BaZnOTe (space group Cmcm)
functional: DFT-HSE06
calculated direct gap Eg^dir: 2.54 eV

Ir2ZnSi (space group P4/mmm), (102) surface
functional: DFT-r2SCAN
specific surface energy: 1.6 J/m²

Ni4PdPt3 (space group P4/mmm)
functional: DFT-r2SCAN
formation energy from the elements: -0.1 eV atom⁻¹

V4Ga2N (space group I41/amd), (100) surface
functional: r²SCAN+rVV10
vacuum work function: 4.3 eV

LiAlTe2 (space group I-42d)
functional: r²SCAN+rVV10
crystallographic density Dx: 4.05 g/cm³
E_coh per atom: 3.42 eV atom⁻¹

La3Cu11 (space group Immm)
functional: r²SCAN+rVV10
formation energy from the elements: -0.1 eV atom⁻¹

ordered Hf0.25Ti0.75 (space group P6_3/mmc)
functional: r²SCAN+rVV10
crystallographic density Dx: 7.26 g/cm³
energy above the convex hull of competing phases: 43 meV/atom
E_coh per atom: 5.33 eV atom⁻¹
electronic DOS g(EF): 0.87 per eV per atom

CuGe2P3 (space group Cc)
functional: an optimally tuned hybrid with spin-orbit coupling
calculated band-gap energy: 0.5 eV
measured: CuGe2P3 (phase not stated): band gap 0.9 eV (298 K)

Na2AuSb2 (space group C2/m)
functional: r²SCAN+rVV10
calculated band-gap energy: 0.0 eV

GdCoIn5 (space group P4/mmm)
functional: DFT-r2SCAN
crystallographic density Dx: 8.45 g/cm³
energy above the convex hull of competing phases: 2 meV/atom
E_coh per atom: 3.27 eV atom⁻¹
electronic DOS g(EF): 0.33 per eV per atom

ordered Hg0.5Cd0.5Se (space group I-42d)
functional: r²SCAN+rVV10
formation energy from the elements: -0.5 eV atom⁻¹

NiZr2N2 (space group I4/mmm)
functional: DFT-r2SCAN
remark: the magnetic order is undecided
net magnetization: 0.0 μB per atom

SrBi2O4 (space group C2/m)
functional: r²SCAN+rVV10
calculated difference between the minimum direct gap and the fundamental band gap of the freestanding monolayer: 0.13 eV
depth of the highest occupied state below the vacuum level in an isolated layer: 4.89 eV
vacuum level offset ΔE_vac between the two sides of an isolated layer: 0.00 eV
calculated band gap increase from bulk to freestanding monolayer: 0.53 eV
isolated-layer net areal moment density m/A: 0 μB per nm²

HgIn2O4 (space group Fd-3m)
functional: r²SCAN+rVV10
net magnetization: 0.0 μB per atom

La2ScGaO6 (space group P2_1/c)
functional: DFT-r2SCAN
formation energy from the elements: -3.4 eV atom⁻¹

CuCd2GaTe4 (space group I-42m)
functional: DFT-r2SCAN
formation energy from the elements: -0.4 eV atom⁻¹

α-HfMo2O8
functional: DFT-HSE06
calculated band-gap energy: 4.7 eV

SrZn4 (space group Cmcm)
functional: DFT-r2SCAN
formation energy from the elements: -0.2 eV atom⁻¹

ordered Mg0.5Cd0.5SnP2(1 0 3) (space group I-4)
functional: DFT-r2SCAN
remark: may be polar
specific surface energy: 0.8 J/m²

PdAuO2 (space group C2/m)
functional: DFT-r2SCAN
formation energy from the elements: -0.3 eV atom⁻¹

Nb2O5(0 0 1) (space group C2/m)
functional: DFT-r2SCAN
specific surface energy: 0.0 J/m²

Ga4GeSb2S(1 0 2) (space group I-42m)
functional: r²SCAN+rVV10
ionization potential (IP): 5.0 eV

Ba3MgSi2O8 (space group P-3)
functional: a search for hops corrected in HSE06 (with a learned potential, which alone relaxed some or all structures)
remark: here with no correction for the supercell's size
lowest barrier to long-range interstitial Cu migration with the HSE06 hybrid functional: 1.029 eV

MnFe15P64 (space group C2)
functional: DFT-r2SCAN
formation energy from the elements: -0.3 eV atom⁻¹

pseudocubic C3P4, no spin
functional: DFT-r2SCAN
formation energy from the elements: 0.5 eV atom⁻¹

Zr3Ta3N (space group Fd-3m)
functional: DFT-r2SCAN
net magnetization: 0.0 μB per atom

C15 YIr2 (space group Fd-3m), slab: large
functional: DFT-r2SCAN
remark: −1.47 eV and −1.44 eV on other faces
r²SCAN adsorption energy of O: -2.19 eV

ordered Cd0.8Zn0.2S (space group R3m), substitutional copper on the zinc site (Cu_{Zn})
functional: the study of a defect (r²SCAN, along one configuration coordinate)
defect emission linewidth (FWHM) at T = 300 K: 0.24 eV
HR factor of the defect: 7.5

DySiO (space group R-3m)
functional: DFT-HSE06
remark: 4f levels left out
calculated direct gap Eg^dir: 1.58 eV
calculated energy gap including spin-orbit interaction: 1.16 eV

KRe2O4F7 (space group P2/c)
functional: r²SCAN+rVV10
formation energy from the elements: -2.4 eV atom⁻¹

BaGe2O5 (space group Cmce)
functional: r²SCAN+rVV10
bulk modulus: 122 GPa

Cs2Hf2O5 (space group C2/m), neutral O vacancy
functional: DFT-r2SCAN
change in net magnetic moment per vacancy: 0.00 μB